DFT results

crystal & space group & functional & remark & E$_{form}$ [eV per atom] \\
\hline
Ta$_2$MoPd & P4/mmm, tetragonal & MS2 & doubtful: it includes the strain energy of another functional's geometry & -0.20 \\
MoF$_3$ & C2/m, monoclinic & rVV10 & - & -2.35 \\
CaY$_2$GeO$_6$ & R$\bar{3}$, rhombohedral & r²SCAN+rVV10 & - & -3.17 \\
ordered Si$_{0.5}$Ge$_{0.375}$Sn$_{0.125}$ & P3m1, trigonal & TM & - & 0.08 \\
TaNb$_2$WO$_6$ & R3, rhombohedral & r²SCAN+D3(BJ)-ATM & - & -2.16 \\
HfVSn & I4/mmm, tetragonal & DFT-PBEsol & - & -0.23 \\
Sn2As2STe4 & P-3m1 & r²SCAN+rVV10 & - & -0.15 \\
rammelsbergite (NiAs2) & Pnnm & SCAN & doubtful: it includes the strain energy of another functional's geometry & -0.31 \\
TiTaGe & I4/mmm, tetragonal & hybrid DFT (HSE06) & doubtful: it includes the strain energy of another functional's geometry & -0.54 \\
Al$_7$P$_2$As$_3$N$_2$ & R3m, rhombohedral & SevenNet-l3i5 (machine-learned potential) & - & -0.50 \\
ZrWC & P$\bar{6}$2m, hexagonal & DFT-PBEsol & - & 0.03 \\
Sr$_2$GeSe$_3$ & P$\bar{3}$m1, trigonal & DFT (r2SCAN) & - & -1.56 \\